DFT results

We ran r2SCAN meta-GGA on BaRhZnIn2 (#123) and found that its Zn-site V_zz is -12.0 ×10²¹ V/m², its EFG asymmetry parameter η at the Zn site is 0.00, its Zn NQCC (absolute value) is 35.5 MHz, its Zn NQR frequency ν_NQR (highest line) is 10.7 MHz, its In-site V_zz is -29.2 ×10²¹ V/m² and its EFG asymmetry parameter η at the In site is 0.05.
When BaSrGaGe (#38) is calculated with r2SCAN meta-GGA, the Ge-site V_zz is -6.05 ×10²¹ V/m², the EFG asymmetry parameter η at the Ge site is 0.34, the Ge NQCC (absolute value) is 28.7 MHz and the Ge NQR frequency ν_NQR (highest line) is 4.73 MHz.